{"formula": "Ca2SiGe3O10", "sg": "P-1, No. 2", "xc": "PBEsol", "longitudinal speed of sound in a polycrystal [km/s]": 7.041, "transverse speed of sound in a polycrystal [km/s]": 3.901, "elastic Debye temperature [K]": 582.6}
{"formula": "Ca3CuAg2", "sg": "P4/mmm, No. 123", "xc": "PBEsol", "resistivity at 300 K [μΩ cm]": 11.8}
{"formula": "EuSrSb2As2", "sg": "Pm", "xc": "PBEsol+SOC", "computed band gap [eV]": 0.00}
{"formula": "La6AsP3Se2", "sg": "C2, No. 5", "xc": "PET-OMat-S (machine-learned potential)", "remark": "without LO-TO splitting", "top optical phonon [cm⁻¹]": 247}
{"formula": "Na2S2O5", "sg": "P21/m, No. 11", "xc": "PBEsol", "energy of formation [eV per atom]": -1.58, "measured": "Na2S2O5 (P21/c): formation enthalpy -1460.7 kJ/mol (298 K)"}
{"formula": "HfReSi", "sg": "P-62m, No. 189", "case": "with the lattice vectors of TaReSi", "xc": "HSE06", "density of states within about 0.2 eV of the Fermi level [states/eV per atom]": 0.196}
{"formula": "Cu2SOH2", "sg": "Pmn21, No. 31", "xc": "PBEsol", "remark": "without LO-TO splitting", "top optical phonon [cm⁻¹]": 3552}
{"formula": "Zn3PBrI2", "sg": "Pm", "xc": "r²SCAN+SOC", "volume [Å³ per atom]": 28.8}
{"formula": "LaYTl2S4", "sg": "P2/m", "case": "+1.6% biaxial strain in the (001) plane", "xc": "HSE06", "computed band gap [eV]": 2.31}
{"formula": "WV2N", "sg": "C2/m, No. 12", "xc": "PBEsol+DMFT", "largest lasting moment of a d shell in the paramagnet [μB]": 0.163, "largest instantaneous moment of a d shell [μB]": 1.798, "mass enhancement of the quasiparticles": 1.212}
{"formula": "Sr2IrSnN2", "sg": "Pmmm, No. 47", "xc": "r2SCAN", "energy of formation [eV per atom]": -0.57}
{"formula": "NaCaLuH6", "sg": "P-6, No. 174", "case": "(0001)-plane biaxial strain: -0.5%", "xc": "HSE06", "computed band gap [eV]": 4.22}
{"formula": "SrCu2P4", "sg": "I4/mmm", "xc": "LDA", "remark": "doubtful: it includes the strain energy of another functional's geometry", "energy of formation [eV per atom]": -0.42}
{"formula": "TlSbBr6", "sg": "C2/m", "xc": "r2SCAN", "remark": "doubtful", "hole mass (harmonic mean over directions) [m_e]": 1.408}
{"formula": "Ba2InO3Br", "sg": "P4/nmm, No. 129", "case": "(001)-plane biaxial strain: +2%", "xc": "r2SCAN", "static permittivity": 28.2}
{"formula": "Au2Al3", "sg": "P-3m1", "xc": "PET-OMAD-S (machine-learned potential)", "volume [Å³ per atom]": 17.6}
{"formula": "Ca4Pd4ZnCd", "sg": "C2/m, No. 12", "xc": "r²SCAN+SOC", "remark": "doubtful: it includes the strain energy of another functional's geometry", "energy of formation [eV per atom]": -0.69}
{"formula": "HfZrSnSe5Te", "sg": "Cm, No. 8", "xc": "PBEsol", "remark": "doubtful: it includes the strain energy of another functional's geometry", "energy of mixing from Hf2SnSe5Te and Zr2SnSe5Te in the Cm structure [meV/atom]": -0.913}
{"formula": "ScIn2AlO6", "sg": "C2/m, No. 12", "xc": "r²SCAN+D3(BJ)-ATM", "mean electron mass [electron masses]": 0.33}
{"formula": "SrRuNiSi2", "sg": "I-4m2, No. 119", "xc": "PBEsol", "resistivity times mean free path, ρλ (in the basal plane) [10⁻¹⁶ Ω m²]": 18.63, "resistivity times mean free path, ρλ (along c) [10⁻¹⁶ Ω m²]": 15.18, "Poisson's ratio (Hill average)": 0.208, "longitudinal speed of sound in a polycrystal [km/s]": 5.665, "transverse speed of sound in a polycrystal [km/s]": 3.441, "elastic Debye temperature [K]": 441.6}
{"formula": "Sb3InSe2S2Te2", "sg": "Cm, No. 8", "xc": "TASK", "hole mass (harmonic mean over directions) [m_e]": 0.304}
{"formula": "LiAl2S3I", "sg": "Cm", "xc": "AFQMC", "cohesive energy [eV/atom]": 4.062}
{"formula": "Ag2CaPbCl6", "sg": "R3, No. 146", "xc": "PBEsol", "static permittivity": 11.3}
{"formula": "Ra4Sr2Se3S3", "sg": "C2, No. 5", "xc": "PBEsol", "remark": "doubtful", "hole mass (harmonic mean over directions) [m_e]": 0.507}